With PBE, we obtain for tetragonal GaSc₄Al₂N₇ (I4mm) (+2.25% biaxial (110) strain at constant perpendicular cell length) a mean distance to the nearest neighbour of 2.109 Å, a shortest distance from N to its first shell of neighbours of 1.994 Å and a longest distance from N to its first shell of neighbours of 2.449 Å. With PBE+D3(BJ), we obtain for monoclinic HfPtS₄ (P2/m) (uniaxially strained by +3% along [100], zero transverse strain) a hole mass (harmonic mean over directions) of 0.633 m_e, an energy relative to the unstrained cell of 1.792 meV/atom and a uniaxial stress, positive in tension of 1.020 GPa. Calculations on hexagonal Ti₂SeS (P-6m2) with PET-OMat-S (machine-learned potential) (remark: without LO-TO splitting) yield a top optical phonon of 328 cm-1. Calculations on Sc3InN4 (C2/m) (+0.8% biaxial strain in the (100) plane) with SevenNet-l3i5+D3(BJ) (machine-learned potential) yield an energy relative to the unstrained cell of 1.854 meV/atom and a mean in-plane stress, positive in tension of 3.149 GPa.